Relaxed structures from a DFT study of the step aniline → NHPh* + H* (aniline dissociates at a bond to H) on bare Mo(110)

They can include metastable forms, forms that only their symmetry keeps from distorting, and reference structures, such as a clean host or a free molecule. Many lattices were held, and may come from another functional. Learned potentials proposed many of the starting structures, and made any amorphous part.

A slab (6 C, 7 H, 64 Mo and 1 N atoms), relaxed in r2SCAN+rVV10 with the first 32 atoms held:
78
Lattice="10.8912 0 0 -3.6304 10.2683 0 0 0 19" pbc="T T F"
Mo 0.908 1.284 4.75
Mo 3.63 1.284 4.75
Mo 6.353 1.284 4.75
Mo 9.076 1.284 4.75
Mo 0 3.851 4.75
Mo 2.723 3.851 4.75
Mo 5.446 3.851 4.75
Mo 8.168 3.851 4.75
Mo -0.908 6.418 4.75
Mo 1.815 6.418 4.75
Mo 4.538 6.418 4.75
Mo 7.261 6.418 4.75
Mo -1.815 8.985 4.75
Mo 0.908 8.985 4.75
Mo 3.63 8.985 4.75
Mo 6.353 8.985 4.75
Mo 0 0 6.973
Mo 2.723 0 6.973
Mo 5.446 0 6.973
Mo 8.168 0 6.973
Mo -0.908 2.567 6.973
Mo 1.815 2.567 6.973
Mo 4.538 2.567 6.973
Mo 7.261 2.567 6.973
Mo -1.815 5.134 6.973
Mo 0.908 5.134 6.973
Mo 3.63 5.134 6.973
Mo 6.353 5.134 6.973
Mo -2.723 7.701 6.973
Mo 0 7.701 6.973
Mo 2.723 7.701 6.973
Mo 5.446 7.701 6.973
Mo 0.897 1.284 9.207
Mo 3.622 1.281 9.216
Mo 6.352 1.3 9.184
Mo 9.063 1.296 9.225
Mo 0.011 3.836 9.216
Mo 2.716 3.839 9.206
Mo 5.476 3.861 9.186
Mo 8.177 3.85 9.186
Mo -0.913 6.411 9.207
Mo 1.807 6.425 9.182
Mo 4.526 6.426 9.198
Mo 7.261 6.419 9.223
Mo -1.826 8.985 9.208
Mo 0.893 8.977 9.162
Mo 3.627 8.998 9.199
Mo 6.354 8.993 9.194
Mo 10.875 0.003 11.338
Mo -0.892 2.565 11.331
Mo 4.528 2.641 11.333
Mo 0.91 5.144 11.333
Mo 6.418 5.148 11.314
Mo 9.069 5.115 11.332
Mo 3.609 5.241 11.301
Mo -2.721 7.709 11.327
Mo -0.014 7.664 11.301
Mo 2.669 7.717 11.32
Mo 4.573 10.217 11.348
Mo -0.925 10.251 11.32
Mo 5.414 7.719 11.351
Mo 1.785 10.19 11.373
Mo 1.811 2.591 11.456
Mo 7.215 2.558 11.468
H 5.107 6.03 12.443
N 3.243 2.786 13.156
C 4.385 0.622 13.419
C 6.859 0.641 13.369
C 4.419 2.076 13.45
H 7.775 0.075 13.62
C 6.917 2.069 13.649
C 5.676 2.78 13.592
H 3.221 3.694 13.619
C 1.989 10.176 13.578
H 3.454 0.156 13.766
H 5.645 3.812 13.933
H 2.005 9.194 14.038
H 7.753 2.477 14.208

A slab (6 C, 7 H, 64 Mo and 1 N atoms), relaxed in rev-vdW-DF2 with the first 32 atoms held:
78
Lattice="10.8912 0 0 -3.6304 10.2683 0 0 0 19" pbc="T T F"
Mo 0.908 1.284 4.75
Mo 3.63 1.284 4.75
Mo 6.353 1.284 4.75
Mo 9.076 1.284 4.75
Mo 0 3.851 4.75
Mo 2.723 3.851 4.75
Mo 5.446 3.851 4.75
Mo 8.168 3.851 4.75
Mo -0.908 6.418 4.75
Mo 1.815 6.418 4.75
Mo 4.538 6.418 4.75
Mo 7.261 6.418 4.75
Mo -1.815 8.985 4.75
Mo 0.908 8.985 4.75
Mo 3.63 8.985 4.75
Mo 6.353 8.985 4.75
Mo 0 0 6.973
Mo 2.723 0 6.973
Mo 5.446 0 6.973
Mo 8.168 0 6.973
Mo -0.908 2.567 6.973
Mo 1.815 2.567 6.973
Mo 4.538 2.567 6.973
Mo 7.261 2.567 6.973
Mo -1.815 5.134 6.973
Mo 0.908 5.134 6.973
Mo 3.63 5.134 6.973
Mo 6.353 5.134 6.973
Mo -2.723 7.701 6.973
Mo 0 7.701 6.973
Mo 2.723 7.701 6.973
Mo 5.446 7.701 6.973
Mo 0.898 1.285 9.204
Mo 3.624 1.282 9.214
Mo 6.35 1.3 9.183
Mo 9.063 1.296 9.22
Mo 0.011 3.835 9.213
Mo 2.717 3.837 9.202
Mo 8.176 3.848 9.183
Mo 5.474 3.863 9.178
Mo -0.913 6.41 9.204
Mo 1.807 6.424 9.178
Mo 4.528 6.427 9.192
Mo 7.262 6.418 9.217
Mo -1.827 8.984 9.204
Mo 0.894 8.978 9.16
Mo 3.625 8.998 9.195
Mo 6.354 8.995 9.188
Mo 10.877 0.004 11.335
Mo -0.894 2.564 11.329
Mo 4.529 2.639 11.324
Mo 0.912 5.135 11.331
Mo 6.419 5.144 11.309
Mo 9.07 5.114 11.329
Mo 3.611 5.244 11.296
Mo -2.724 7.71 11.32
Mo -0.013 7.66 11.299
Mo 2.666 7.715 11.317
Mo 5.41 7.719 11.344
Mo 4.571 10.215 11.341
Mo -0.928 10.25 11.312
Mo 7.215 2.557 11.45
Mo 1.781 10.188 11.375
Mo 1.81 2.59 11.454
H 5.113 6.024 12.452
N 3.242 2.748 13.145
C 4.39 0.571 13.435
C 6.871 0.603 13.363
C 4.423 2.031 13.438
H 7.8 0.036 13.61
C 6.929 2.038 13.636
C 5.682 2.747 13.582
H 3.213 3.658 13.626
C 2.004 10.13 13.586
H 3.459 0.101 13.798
H 5.644 3.784 13.932
H 2.03 9.137 14.042
H 7.77 2.45 14.2

A slab (6 C, 7 H, 64 Mo and 1 N atoms), relaxed in PBEsol with the first 32 atoms held:
78
Lattice="10.8912 0 0 -3.6304 10.2683 0 0 0 19" pbc="T T F"
Mo 0.908 1.284 4.75
Mo 3.63 1.284 4.75
Mo 6.353 1.284 4.75
Mo 9.076 1.284 4.75
Mo 0 3.851 4.75
Mo 2.723 3.851 4.75
Mo 5.446 3.851 4.75
Mo 8.168 3.851 4.75
Mo -0.908 6.418 4.75
Mo 1.815 6.418 4.75
Mo 4.538 6.418 4.75
Mo 7.261 6.418 4.75
Mo -1.815 8.985 4.75
Mo 0.908 8.985 4.75
Mo 3.63 8.985 4.75
Mo 6.353 8.985 4.75
Mo 0 0 6.973
Mo 2.723 0 6.973
Mo 5.446 0 6.973
Mo 8.168 0 6.973
Mo -0.908 2.567 6.973
Mo 1.815 2.567 6.973
Mo 4.538 2.567 6.973
Mo 7.261 2.567 6.973
Mo -1.815 5.134 6.973
Mo 0.908 5.134 6.973
Mo 3.63 5.134 6.973
Mo 6.353 5.134 6.973
Mo -2.723 7.701 6.973
Mo 0 7.701 6.973
Mo 2.723 7.701 6.973
Mo 5.446 7.701 6.973
Mo 0.889 8.974 9.134
Mo 0.899 1.283 9.182
Mo 3.623 1.278 9.188
Mo 6.35 1.304 9.155
Mo 9.062 1.298 9.197
Mo 0.011 3.834 9.189
Mo 2.719 3.836 9.178
Mo 5.476 3.867 9.152
Mo 8.176 3.851 9.158
Mo -0.913 6.409 9.18
Mo 1.807 6.422 9.153
Mo 4.527 6.429 9.166
Mo 7.262 6.419 9.193
Mo -1.828 8.983 9.178
Mo 3.623 8.999 9.17
Mo 6.354 8.997 9.165
Mo 3.613 5.246 11.244
Mo -0.011 7.659 11.241
Mo 10.878 0.004 11.28
Mo -0.894 2.564 11.275
Mo 4.53 2.642 11.275
Mo 0.911 5.135 11.276
Mo 6.415 5.146 11.257
Mo 9.07 5.112 11.272
Mo -2.723 7.711 11.263
Mo 2.668 7.711 11.266
Mo 5.409 7.723 11.287
Mo 1.783 10.185 11.316
Mo 4.565 10.212 11.293
Mo -0.924 10.252 11.269
Mo 1.813 2.592 11.396
Mo 7.209 2.556 11.398
H 5.104 6.036 12.37
N 3.235 2.741 13.064
C 6.845 0.589 13.243
C 4.37 0.56 13.325
C 4.407 2.018 13.357
H 7.781 0.012 13.485
C 6.915 2.018 13.543
C 5.668 2.73 13.492
H 3.204 3.65 13.547
C 1.982 10.112 13.49
H 3.433 0.09 13.687
H 5.633 3.765 13.857
H 2.009 9.132 13.976
H 7.746 2.411 14.14
